Q: What does PBEsol give for randomly distributed H interstitials in cobalt disilicide (CoSi₂) (Fm3̄m, #225) (5.8 defects per 100 lattice sites)?
A: The density of states at the Fermi level is 0.27 states/(eV atom).

Q: What does PBEsol on rescaled r2SCAN geometries give for a freestanding 0.57-nm-diameter nanowire oriented along the [111] direction of tantalum (Ta) (Im3̄m, #229) (periodic cell containing 4 atoms) (remark: partly reconstructed from the ideal cut)?
A: The density of states at the Fermi level is 1.19 states/(eV atom).

Task: estimate the LDA on PBEsol geometries result for random vacancies on the N sublattice of tantalum nitride (TaN) (P6̄m2, #187) (2.9 defects per 100 lattice sites, i.e. 6% of the N sublattice).
Answer: density of states at the Fermi level 0.18 states/(eV atom)

Task: estimate the PBEsol on rescaled r2SCAN geometries result for a substrate-free layer, 1.71 nm thick, parallel to the (0001) plane of ruthenium (Ru) (P6₃/mmc, #194) (8 monolayers).
Answer: density of states at the Fermi level 0.959 states/(eV atom)

Q: What does PBEsol give for randomly distributed substitutional H on N sites in dimolybdenum nitride (Mo₂N) (I4₁/amd, #141) (6.2 defects per 100 lattice sites, i.e. 19% of the N sublattice) (remark: the perfect host distorts too; even the perfect host changes shape in PBEsol, so it may not keep this structure)?
A: The density of states at the Fermi level is 0.53 states/(eV atom).

Q: What does r2SCAN give for a free-standing 2.9 nm thick (110) film of Mo (Im-3m) (13 atomic layers, with 7.1 H atoms/nm² adsorbed in an ordered layer on the top face)?
A: The DOS at E_F per conductor atom is 0.647 states/(eV atom).

Q: What does RPBE on rescaled r2SCAN geometries give for a freestanding 1.47-nm-diameter nanowire oriented along the [110] direction of aluminum (Al) (Fm3̄m, #225) (periodic cell containing 30 atoms)?
A: The density of states at the Fermi level is 0.333 states/(eV atom).

Task: estimate the r2SCAN result for a substrate-free layer, 0.64 nm thick, parallel to the (001) plane of titanium disilicide (TiSi₂) (Fddd, #70) (a < b < c, 3 atomic layers thick).
Answer: density of states at the Fermi level 0.650 states/(eV atom)

Q: What does RPBE on rescaled r2SCAN geometries give for a free-standing 0.8 nm thick (0001) film of MoP (P-6m2) (5 atomic layers, both faces Mo-terminated, with 5.5 O atoms/nm² adsorbed in an ordered layer on the top face)?
A: The DOS at E_F per conductor atom is 1.01 states/(eV atom).

Task: estimate the r2SCAN on rescaled PBEsol geometries result for a free-standing 0.9 nm thick (111) film of Pt (Fm-3m) (4 atomic layers).
Answer: density of states at the Fermi level 2.29 states/(eV atom)

Task: estimate the r2SCAN result for a free-standing 3.04 nm thick (110) film of NiAl (Pm-3m) (15 atomic layers, with 8.6 N atoms/nm² adsorbed in an ordered layer on the top face) (remark: the adsorbed layer is unstable against desorbing as molecules).
Answer: DOS at E_F per conductor atom 0.401 states/(eV atom)

Q: What does PBEsol give for randomly distributed substitutional Mo on Si sites in trimolybdenum silicide (Mo₃Si) (Pm3̄n, #223) (3.1 defects per 100 lattice sites, i.e. 12% of the Si sublattice)?
A: The density of states at the Fermi level is 0.53 states/(eV atom).